Simulation summary

crystal, case, functional, remark, energy of the molecule beside the bond before it reacts (relative to the free gas and the empty glass) [eV]
a-SiC:H with 42 at.% H (modeled as Si40C44H60), "reaction Si-Si + H2S → Si-SH + H-Si of one molecule with one Si-Si bond, one representative bond, r = 2.39 Å, attacked atom Si (neighbors H ×1, C ×2, Si ×1), leaving atom Si (neighbors C ×2, Si ×2, angles to the bond 95°/115°/130°)", PBE0-D3(BJ) on r2SCAN+rVV10 geometries, not checked against measurements; the glass is a bond-switching model, 0.14
a-GeO2, "reaction Ge-O + CH3OH → Ge-OCH3 + H-O of one molecule with one Ge-O bond, local geometry of one site selected for a low transition state: Ge–O 1.75 Å, Ge–O–Ge 113°, 4 O nearest neighbours at the attacked Ge, 2 Ge at the leaving O", PBE0-D3(BJ) on r2SCAN+rVV10 geometries, not checked against measurements; a learned potential made the glass, -0.61
densified amorphous SiO2, "reaction Si-O + HCl → Si-Cl + H-O of one molecule with one Si-O bond, at one 1.65 Å bond picked for a low transition state, with the attacked Si bonded to 4 O, and the leaving O to 2 Si at an angle of 116° to the bond", r2SCAN+rVV10, not checked against measurements; the glass is a bond-switching model, -0.44
a-Ga2O3, "reaction Ga-O + H2S → Ga-SH + H-O of one molecule with one Ga-O bond, single 1.91 Å bond picked for low TS energy, attacked Ga 5-fold coordinated by O, leaving O 3-fold coordinated by Ga with its other bonds at 120° and 121° to this one", r2SCAN on r2SCAN+rVV10 geometries, not checked against measurements; a learned potential made the glass; the search is unsure in glasses with a metal, 0.40
organosilicate glass (SiCOH) with 25% of its bridges as Si-CH2-Si (Si32C16O48H32 model), "reaction Si-O + H2S → Si-SH + H-O of one molecule with one Si-O bond, scission of one 1.64 Å bond chosen for its low-lying transition state, with 3 O and 1 C around the attacked silicon and 2 Si subtending 135° at the leaving oxygen", r2SCAN on r2SCAN+rVV10 geometries, not checked against measurements; the glass is a bond-switching model, 0.14
"a-SiOCN (11 at.% H, Si40O40N18C10H14 supercell)", "reaction Si-C + H2S → Si-SH + H-C of one molecule with one Si-C bond, one typical site, d(Si–C) = 1.88 Å, ∠Si–C–X = 106°, 106° and 129° to this bond, attacked Si coordination 2 O + 1 N + 1 C, leaving C coordination 2 H + 2 Si", r2SCAN on r2SCAN+rVV10 geometries, not checked against measurements; the glass is a bond-switching model, 0.80
amorphous La2Hf2O7, "reaction Hf-O + H2 → Hf-H + H-O of one molecule with one Hf-O bond, at one 1.98 Å bond picked for a low transition state, with the attacked Hf bonded to 6 O, and the leaving O to 1 Hf and 2 La at angles of 106° and 128° to the bond", PBE0-D3(BJ) on r2SCAN+rVV10 geometries, not checked against measurements; a learned potential made the glass; the search is unsure in glasses with a metal; the energy may include a settling of the glass, 0.14
a-La2O3, "reaction La-O + NH3 → La-NH2 + H-O of one molecule with one La-O bond, attack at the La of one LaO6 unit, on a typical 2.36 Å bond whose leaving O is shared by 4 La at 100°, 120° and 133° to it", rev-vdW-DF2 on r2SCAN+rVV10 geometries, not checked against measurements; a learned potential made the glass; other bonds change too; the search is unsure in glasses with a metal, 0.38
a-GeSe2, "reaction Ge-Se + H2O → Ge-OH + H-Se of one molecule with one Ge-Se bond, attack at the Ge of one GeSe4 unit, 2.39 Å bond taken as typical, leaving Se shared by 2 Ge with a bridging angle of 78°", rev-vdW-DF2 on r2SCAN+rVV10 geometries, not checked against measurements; a learned potential made the glass, -0.38
a-Hf2Si2O5N2, "reaction Si-O + H2 → Si-H + H-O of one molecule with one Si-O bond, at a 1.66 Å bond chosen as representative, where the Si under attack is bound to 2 O and 2 N and the departing O to 1 Si and 2 Hf, that O having back bonds at 92° and 97° to the bond", rev-vdW-DF2 on r2SCAN+rVV10 geometries, not checked against measurements; a learned potential made the glass; the search is unsure in glasses with a metal, 0.91
a-As2Se3, "reaction As-Se + NH3 → As-NH2 + H-Se of one molecule with one As-Se bond, attack at the As of one AsSe3 unit, 2.5 Å bond taken as typical, leaving Se shared by 2 As with a bridging angle of 88°", r2SCAN+rVV10, not checked against measurements; a learned potential made the glass, 0.00